First-principles data

Fe(112̄0) surface in #191 (5.7 Å film) was studied in PBEsol+DMFT, where its largest paramagnetic-state d-shell local moment at long times equals 1.641 Bohr magnetons, its largest unscreened (instantaneous) d-shell local moment equals 2.332 Bohr magnetons and its mass enhancement factor equals 3.239. The (110) surface of IrCoCuAl in F-43m (4.1 Å film) was studied in optPBE-vdW, where its magnetic moment per atom equals 0.45 μB/atom. Copper on the magnesium site (Cu_{Mg}) in Ca₄MgAu in #216 (1 in 4) was studied in r2SCAN+D3(BJ)-ATM+SOC, where its substitution energy equals 0.67 eV. Within DFT (PBEsol), a neutral missing zinc atom (V_{Zn}) (next to 2 S and 2 Te) in Zn₃S₂Te in #44 (30-atom cell, from the pure elements) is found to have a formation energy E_f of 2.12 eV. Within SevenNet-0 (machine-learned potential), YScAu₂Ga₂ in #164 (remark: without LO-TO splitting) is found to have a highest phonon wavenumber at q = 0 (without LO–TO splitting) of 185 cm-1. Within DFT (PBEsol), Ba₂SiS₄ in #40 is found to have a calculated width of the largest electronic gap close to EF of 2.987 eV and a calculated E_gap (HOMO-LUMO) of 2.987 eV. Within r2SCAN meta-GGA, iron on the ruthenium site (Fe_{Ru}) in MnRu₂As in #225 (1 in 16) is found to have a substitution energy of 0.59 eV. Within DFT (PBEsol), ZnTe(112̄0) surface in #181 (7.1 Å film) is found to have an electron affinity (EA) of 4.08 eV. In the lab, ZnTe (cubic, F-43m) shows an electron affinity of 3.5 eV.